First-principles data

compound, space group, system, functional, remark, result
Rh2BaB2 (101), #139, 3.7 Å thick film, DFT-r2SCAN, -, E_vac − E_F 4.05 eV
Cs2HfCl4Br2, C2/m, "(100) surface, 19.1 Å film", WC, -, E_vac − E_VBM 6.09 eV
Pb6SeTe5, #47, "chlorine-on-tellurium substitution (site 3 of 3), site fraction 1/10", DFT-HSE06, -, calculated largest gap near E_F 0.616 eV; calculated energy of the lowest unoccupied state relative to the highest occupied state 0.000 eV
InCaO2Cl (100), #12, 16.2 Å thick film, DFT-r2SCAN, -, E_vac − E_VBM 6.65 eV
NiPtTa4, #124, -, EAM (force field), -, elastic stiffness coefficient c44 59.90 GPa; VRH Poisson's ratio 0.368; longitudinal wave velocity of the polycrystalline aggregate 3.773 km/s; transverse sound velocity v_t of the polycrystalline aggregate 1.724 km/s; Debye temperature (elastic) 227.0 K
CoTiSi, #189, "tantalum-on-titanium substitution, site fraction 1/9", DFT-r2SCAN, -, electronic DOS in a window of about ±0.4 eV centered on the Fermi energy 0.636 states/eV per atom
GaAgNaBO4, #82, -, TASK, doubtful, directionally averaged hole effective mass (harmonic mean) 1.747 m_e
TaTe4, P4/mcc, "W substituting for Ta, 1 in 8", DFT-r2SCAN, -, length of lattice vector a 6.625 Å; c-axis lattice parameter 6.916 Å; average distance from the dopant site to its 8 nearest neighbors 2.853 Å; ΔV_atom/V_atom -0.182 %
ZnAgY4 (110), #123, 5.0 Å thick film, DFT-HSE06, doubtful: it includes the strain energy of another functional's geometry, surface energy per unit area 0.94 J/m2
IrLa2, -, "thin (10-10)-oriented layer, approximately 11 Å thick", PBEsol+SOC, -, electronic DOS in a window of about ±0.2 eV centered on the Fermi energy 0.976 states/eV per atom
LiSi2As3, #44, -, PET-MAD-S 1.6 (machine-learned potential), -, K_0 52 GPa
Ca2MnWO6, P21/c, "Nb substituting for W, 1 in 4", DFT-PBEsol, not the ground state, M_tot per cell 19 Bohr magnetons; highest spin magnetic moment among all atomic sites 3.928 Bohr magnetons